Simulation summary

| formula | theory | remark | energy of adsorption from the free atom (negative for stable adsorption) [eV] |
|---|---|---|---|
| single Pt adatom on a pseudomorphic Pt overlayer one atomic layer thick on Ru(0001) | PBEsol | the same calculation in r2SCAN+rVV10 missed its lab check on metal adatoms; the added element's arrangement is assumed | -4.435 |
| N monomer on bare TiN(100) | rev-vdW-DF2 | not checked against measurements | -4.150 |
| Ru/Ru(2 ML)/Cu(111) (single adatom, pseudomorphic film) | RPBE | the same calculation in r2SCAN+rVV10 missed its lab check on metal adatoms; the adatom is partly embedded, or the surface buckles under it; probably depends on the cell's size; functionals disagree on its spin; the added element's arrangement is assumed | -5.046 |
| a single Mo adatom on bare GaN(10-10) | r²SCAN+rVV10 | this method missed its lab check on metal adatoms; the adatom is metastable, as it's lower once it enters or rearranges the surface | -2.613 |
| Ru/Hf(0001) (single adatom) | PBEsol | the same calculation in r2SCAN+rVV10 missed its lab check on metal adatoms | -7.692 |
| one Ge adatom on unpassivated Si(100) with buckled Si–Si dimers in a p(2×2) arrangement | rev-vdW-DF2 | not checked against measurements; probably depends on the cell's size | -3.624 |
| single adsorbed Mo atom on Mo(110) surface-alloyed with Au to 25% of the top layer | r²SCAN+rVV10 | this method missed its lab check on metal adatoms; the adatom is metastable, as it's lower once it enters or rearranges the surface; the added element's arrangement is assumed | -4.840 |
| single Ru adatom on bare wurtzite ZnO(10-10) | rev-vdW-DF2 | the same calculation in r2SCAN+rVV10 missed its lab check on metal adatoms; the adatom is metastable, as it's lower once it enters or rearranges the surface; functionals disagree on its spin | -2.474 |